First-principles data

HfCuGe in P-6m2 (on the lattice of HfCuSn) was studied in DFT (PBEsol), where its density of states within about 0.2 eV of the Fermi level equals 0.435 states/eV per atom, its Drude plasma energy (mean over directions) equals 2.363 eV, its Drude plasma energy (in the basal plane) equals 2.263 eV, its Drude plasma energy (along c) equals 2.551 eV, its resistivity times mean free path, ρλ (mean over directions) equals 28.82 10⁻¹⁶ Ω m² and its resistivity times mean free path, ρλ (in the basal plane) equals 30.97 10⁻¹⁶ Ω m².
YCuZn4 in R3m was studied in LAK, where its density of states within about 0.2 eV of the Fermi level equals 0.469 states/eV per atom.